Computed values

Task: estimate the r2SCAN+D3(BJ) result for ZnHgMg2Te2Se2 [Pmm2].
Answer: CBM effective mass 0.14 mₑ

Task: estimate the DFT-PBEsol result for In3ZnAsTe4 [P1].
Answer: bulk modulus K 32 GPa

Task: estimate the DFT-r2SCAN result for CuPbAsO4 [P-1] (+1.5% biaxial strain in the (001) plane).
Answer: mean atomic volume 15.6 A^3/atom

Q: What does DFT-r2SCAN give for InGaV2O8 [C2/m] (remark: doubtful)?
A: The harmonic mean of the directional hole effective masses is 1.920 mₑ.

Task: estimate the HSEsol result for CdSrBaAs2 [Cmc21] (remark: without LO-TO splitting).
Answer: highest-frequency Γ mode without LO–TO splitting 180 cm⁻¹

Q: What does DFT-r2SCAN give for AlIn2PAs2 [P3m1]?
A: The mean atomic volume is 25.6 A^3/atom.

Task: estimate the DFT-r2SCAN result for Ni4SnZr [F-43m] (at a pressure of 2.5 GPa).
Answer: lowest zone-center optical phonon frequency (negative if imaginary) 60.64 cm⁻¹

Q: What does DFT-r2SCAN give for Re4S4Te3Se [R3m] (+1% isotropic strain within the (0001) plane)?
A: The mean atomic volume is 21.3 A^3/atom.

Task: estimate the DFT-PBEsol result for CuAgHf2 [P4/mmm] (remark: without LO-TO splitting).
Answer: highest-frequency Γ mode without LO–TO splitting 173 cm⁻¹

Task: estimate the vdW-DF3-opt2 result for GaMg2AgS4 [I-42m].
Answer: mean atomic volume 22.1 A^3/atom

Q: What does DFT-PBEsol give for VAgBaNaSe4 [I-4]?
A: The mean atomic volume is 26.4 A^3/atom.

Task: estimate the vdW-DF-cx result for InWO4 [Cmmm] (+3% isotropic strain within the (001) plane).
Answer: mean atomic volume 12.7 A^3/atom

Q: What does DFT-HSE06 give for In3Al3Fe4Mn2 [I4/mmm] (remark: doubtful: it relaxed to a cell whose proportions differ from the given one's by over 8%)?
A: The net magnetic moment μ is 1.61 Bohr magnetons per atom.

Q: What does HISS give for Ga4BP5 [I-4] (same cell size and shape as Ga4BAs5)?
A: The calculated VBM–CBM gap is 2.52 eV.

Q: What does r2SCAN+D3(BJ) give for K4H2ClBr [P2/m] (at a pressure of 8 GPa)?
A: The ε_s is 4.4.

Task: estimate the SOGGA result for AlB2-type hafnium diboride [P6/mmm].
Answer: average DOS within approximately ±0.2 eV of the Fermi level 0.093 states/eV per atom